C10H24Ga2I6P2 [P-1] by r²SCAN+rVV10 -> mean Bader charge on gallium atoms 1.01 e, mean Bader charge on carbon atoms -0.39 e, mean Bader charge on phosphorus atoms 1.70 e, mean Bader charge on hydrogen atoms 0.05 e, mean Bader charge on iodine atoms -0.44 e